CuMnP$_{2}$O$_{7}$ in #4 by r²SCAN → net moment 0.36 μB/atom
SrTi$_{2}$ZrO$_{6}$ in #123, at p = 16 GPa by GGA-PBE → net moment 0.00 μB/atom
Mn$_{2}$ZnAl in #123, +1.5% shear, axes [110] and [001] by GGA-PBEsol → net moment 1.25 μB/atom
KMnP in P4/nmm by GGA-PBE (remark: not the ground state) → net moment 0.55 μB/atom